When Mg substituting for Mn (next to 4 Ge and 4 Mn) in inverse Heusler Mn2CoGe [F-43m] (1 in 16) is calculated with PBEsol+DMFT, the largest long-lived d-shell local moment in the paramagnetic state is 3.014 μ_B and the highest instantaneous on-site magnetic moment of the d electrons is 3.272 μ_B. Experimentally, bulk BaTiO3 (tetragonal, P4mm) has a band gap of 3.3 eV. We ran PBEsol on the (001) surface of BaTiO3 [C2/c] (8.9 Å film) and found that its calculated E_gap is 3.81 eV. When a neutral selenium monovacancy (site 1 of 3) in rhombohedral ZnCd5S3Se3 [R3] (24 atoms/cell) is calculated with r2SCAN, the mean outward relaxation of the nearest neighbours around the defect is -0.479 Å and the largest displacement of a host atom is 0.549 Å. When trigonal zirconium sulfide Zr2S [P-3m1] is calculated with HSE06, the cell volume per atom is 20.0 Å^3/atom. When substitutional nitrogen on the selenium site (next to 1 Ag, 2 Sc and 1 Zr) in orthorhombic scandium silver zirconium selenide ScAgZrSe4 [Imma] (substitution level 1/32) is calculated with PET-OMAD-S (machine-learned potential), the substitutional energy is 0.84 eV. When the (101) surface of Ta5Fe [P4/mmm] (6.0 Å film) is calculated with HSE06, the workfunction is 3.70 eV. We ran PBEsol on the (100) facet of orthorhombic intermetallic MgHf2In3 [Cmmm] (film thickness 6.2 Å) and found that its workfunction is 4.11 eV. When substitutional nitrogen on the oxygen site in a sheet of Sn2CdO2Br2 (10% N-doped) is calculated with r2SCAN, the net spin magnetic moment per cell is 1 μ_B and the maximum spin magnetic moment on a single atom is 0.309 μ_B. We ran vdW-DF2 on the (100) facet of orthorhombic lutetium indium oxide LuInO3 [Pnma] (film thickness 11.4 Å) (remark: doubtful: it includes the strain energy of another functional's geometry) and found that its surface energy per unit area is 1.26 J m⁻². We ran MS0 on Mg2CdSe3 [Cc] (remark: doubtful) and found that its hole eff. mass (directional harmonic avg.) is 0.513 m₀. When a neutral calcium monovacancy in cubic intermetallic CaYAuAg [F-43m] (32 atoms/cell) is calculated with PBEsol, the DOS near EF (about ±0.4 eV) is 0.681 states/eV per atom. We ran LDA on substitutional tungsten on the cadmium site in α-CdP2 (substitution level 1/8) and found that its calculated gap between the highest occupied and lowest unoccupied levels is 0.147 eV. We ran HSE06 on tetragonal ordered GaP0.2Sb0.8 [I-4] and found that its calculated largest spacing between adjacent energy levels near the Fermi level is 1.158 eV and its calculated gap between the highest occupied and lowest unoccupied levels is 1.158 eV. When the (11-20) facet of trigonal PtLaSbO6 [P312] (film thickness 10.5 Å) is calculated with vdW-DF2 (remark: doubtful: it includes the strain energy of another functional's geometry), the surface energy per unit area is 1.44 J m⁻². We ran PBEsol on tetragonal intermetallic ScZrPd6 [P4/mmm] (remark: doubtful: the average over energy may be far from the value at the Fermi level itself, and can even change the other way) and found that its DOS near EF (about ±0.4 eV) is 0.369 states/eV per atom. When orthorhombic intermetallic NiZnAl4 [Fddd] is calculated with HISS, the DOS near EF (about ±0.4 eV) is 0.239 states/eV per atom.